reaction Mo(cyclo[C(CHCH3)CHCHCHCH])(EtCp)* → Mo(EtCp)* + cyclo[C(CHCH3)CHCHCHCH]* on Mo(110) by RPBE//rev-vdW-DF2 (remark: this method puts whole depositions too far uphill) -> reaction energy with each species adsorbed separately 0.46 eV
amorphous SiO2 with 4.1 OH per nm², reaction O-H* + MoCl5 → O-MoCl4* + HCl at a full inhibitor layer of phenylphosphonic acid (bound by PhPO3H2 + OH* → PC6H6O3* + H2O; 3.4 per nm²), less one molecule per cell,, 1.45 nm² cell by r2SCAN+rVV10 (remark: not checked against measurements; from a constrained structure, not a true saddle; one patch of a glass that a learned potential made; the slab has a lower form) -> transition-state level, with the zero of energy at the separated reactants 0.43 eV, activation energy Ea referenced to the adsorbed state 2.23 eV, transition-state destabilization by the inhibitor (positive if raised), inhibited minus uninhibited surface at their respective best sites 0.84 eV
H₃O⁺-promoted hydrolysis of the Si–O bond in the Sn silicate model cluster Si(OH)₃-OSn(OH)₃ in water, 3 further explicit waters, etchant at 1 mol/L, associative path by LC-ωPBE-D3(BJ)/SMD//B3LYP-D4 (remark: this method missed its lab check; the change with temperature is unreliable; the metal has fewer neighbors than in many solids, so may react far more easily than its film; the metal may hold too few waters; forms with a further bridge, which can be much lower, were left out) -> log10 of the reaction rate per bond in 1/s from the Eyring equation at 80 °C with 1 M etchant 3.8, log10 of the reaction rate per bond in 1/s from the Eyring equation at 160 °C with 1 M etchant 5.2
gas-phase dissociative electron attachment e⁻ + TeHEt → TeEt + H⁻ by CCSD(T)//ωB97X-D3(BJ) (remark: not checked against measurements) -> reaction threshold energy from thermochemistry at 0 K 1.99 eV